- tetragonal V2Ru3Zn (space group No. 123): r²SCAN shear modulus 114 GPa, modulus of elasticity in tension 295 GPa, Poisson's ratio 0.29, density ρ 9.74 g cm⁻³, bulk modulus (K) 239 GPa, universal anisotropy 0.06
- orthorhombic NbVAu (space group No. 42): r²SCAN calculated E_g (with SOC) 0.00 eV
- Bi2MgS4 (space group R-3m): r2SCAN+rVV10 Mg–S nearest-neighbor distance 2.66 Å, Bi–S nearest-neighbor distance 2.70 Å
- BaOsF6 (space group R-3): r²SCAN Os magnetic moment 1.03 Bohr magnetons, F magnetic moment 0.06 Bohr magnetons
- Zn5Al7 (space group Pmm2): r²SCAN average Bader charge of Zn -0.40 e, average Bader charge of Al 0.29 e
- Ca5MgZn (space group P4/mmm): r²SCAN reflectance at a wavelength of 450 nm 54 %, reflectance at a wavelength of 550 nm 67 %, reflectance at a wavelength of 633 nm 72 %, reflectance at a wavelength of 650 nm 72 %
- orthorhombic BaMgAgAl2 (space group No. 44): r²SCAN real part of the relative permittivity at 633 nm -1.4, Im(ε) at 633 nm 23
- ZrTaNb2 (space group P4/mmm): r²SCAN free-carrier plasma energy without interband screening 6.86 eV, minimum Drude plasma frequency over polarization directions 5.89 eV, energy of the lowest plasmon mode 13.07 eV, localised surface plasmon Q factor (−ε_1/ε_2) for 633 nm light 0.67, solar absorptance at zero transmittance 32 %, VLT (10 nm film) 32 %
- Ca3Mn2O8 (space group R-3m): r2SCAN+U shifted to the HSE06 gap long-wavelength index of refraction 2.06, ε_∞ 4.26, index of refraction n for 589 nm light 2.14, static electronic birefringence 0.022, Δn(589 nm) 0.023, reciprocal dispersive power 19
- orthorhombic SrGe2B2O8 (space group No. 62): r2SCAN shifted to the HSE06 gap long-wavelength index of refraction 1.67, ε_∞ 2.80, index of refraction n for 589 nm light 1.69, static electronic birefringence 0.005, Δn(589 nm) 0.005, reciprocal dispersive power 66
- C14H10N2O9Zn (space group C2/c): r2SCAN+rVV10 shifted to the HSE06 gap photon energy at which the direct absorption coefficient reaches 1 μm⁻¹ 4.56 eV, calculated absorption onset energy minus bandgap 0.18 eV, photon energy at which the direct absorption coefficient reaches 10 μm⁻¹ 4.90 eV, optical absorption coefficient for vertical transitions at a wavelength of 589 nm 0.00 per μm, ideal solar cell efficiency for a 0.5 μm thick absorber with direct absorption only 0.0 %
- rhombohedral LaAu3In7 (space group No. 167): r²SCAN average volume per atom 23.4 A^3/atom